Calculated properties

| formula | system | theory | remark | result |
|---|---|---|---|---|
| Si-doped tetragonal Hf0.5Zr0.5O2 (P42/nmc) with 6.25% of the cation sites substituted | clamped to the polar phase's (001) plane at -3% biaxial strain, in its own lowest orientation, one quasi-random Hf15Zr15Si2O64 cell | r2SCAN+rVV10 | the tetragonal cell is distorted, and is tetragonal only on average | mean Born effective charge of Si 3.93 e; mean Born effective charge of Hf 5.21 e; mean Born effective charge of Zr 5.29 e; mean Born effective charge of O -2.58 e |
| Si-doped tetragonal HfO2 (P42/nmc) with 6.25% of the cation sites substituted | clamped to the polar phase's (111) plane at 0% biaxial strain, in its own lowest orientation, one quasi-random Hf30Si2O64 cell | r2SCAN+rVV10 | the tetragonal cell is distorted, and is tetragonal only on average | mean Born effective charge of Si 3.90 e; mean Born effective charge of Hf 5.19 e; mean Born effective charge of O -2.55 e |
| m-phase ZrO2 (P21/c) with a silicon content of 6.25% of all cations | clamped to the polar phase's (001) plane at -3% biaxial strain, in its own lowest orientation, one quasi-random Zr30Si2O64 cell | r2SCAN+rVV10 | - | mean Born effective charge of Si 4.37 e; mean Born effective charge of Zr 5.26 e; mean Born effective charge of O -2.60 e |
| Si-doped tetragonal Hf0.5Zr0.5O2 (P42/nmc) with 18.8% of the cation sites substituted | stress-free, one quasi-random Hf13Zr13Si6O64 cell | r2SCAN+rVV10 | the tetragonal cell is distorted, and is tetragonal only on average; the cell is held, and may deform if free | mean Born effective charge of Si 3.96 e; mean Born effective charge of Hf 5.16 e; mean Born effective charge of Zr 5.25 e; mean Born effective charge of O -2.49 e |
| m-ZrO2 (P21/c) with Si on 12.5% of cation sites, layered dopant ordering in contiguous cation planes normal to the polar-phase c axis | stress-free, Zr28Si4O64 cell | r2SCAN+rVV10 | the monoclinic phase is strongly distorted | mean Born effective charge of Si 4.29 e; mean Born effective charge of Zr 5.22 e; mean Born effective charge of O -2.55 e |
| tetragonal (P42/nmc) HfO2 co-doped with 3.12 at.% Si and 3.12 at.% Ti (cation basis) | stress-free, one quasi-random Hf30SiTiO64 cell | r2SCAN+rVV10 | the tetragonal cell is distorted, and is tetragonal only on average | mean Born effective charge of Si 3.87 e; mean Born effective charge of Hf 5.24 e; mean Born effective charge of Ti 5.12 e; mean Born effective charge of O -2.60 e |